{"compound": "Mg₂ZnO₃", "space_group": "C2/m", "method": "GGA-PBEsol", "d_min(Mg–first shell) [Å]": 2.091, "maximum distance from Mg to its first-shell neighbors [Å]": 2.115}
{"compound": "chalcopyrite-type NaPN₂", "system": "-0.8% biaxial strain in the (001) plane", "method": "GGA-PBE", "remark": "doubtful", "directional harmonic mean hole mass ⟨1/mh*⟩⁻¹ [m_0]": 1.832}